Calculated properties

[r2SCANh] SrGaGeH in P3m1: formation enthalpy = -0.60 eV/atom
[r2SCAN+rVV10] strontium metaborate (SrB2O4) in No. 5: formation enthalpy = -2.94 eV/atom